TaN (P-6m2), Cl trapped at a vacancy of Ta
functional: PBEsol on rescaled r²SCAN geometries
remark: not checked against measurements; the small cell strains the interstitial, raising its energy
common logarithm of the vacancy content per matrix atom that puts half of the Cl in Cl–vacancy complexes at 100 °C: -81.4
common logarithm of the vacancy content per matrix atom that puts half of the Cl in Cl–vacancy complexes at 400 °C: -45.3
common logarithm of the vacancy content per matrix atom that puts half of the Cl in Cl–vacancy complexes at 800 °C: -28.5

RuO2 (P42/mnm), Cl trapped at a vacancy of Ru
functional: PBEsol on rescaled r²SCAN geometries
remark: not checked against measurements; run without spin, though r2SCAN would give the crystal moments
common logarithm of the vacancy content per matrix atom that puts half of the Cl in Cl–vacancy complexes at 100 °C: -44.0
common logarithm of the vacancy content per matrix atom that puts half of the Cl in Cl–vacancy complexes at 400 °C: -24.5
common logarithm of the vacancy content per matrix atom that puts half of the Cl in Cl–vacancy complexes at 800 °C: -15.5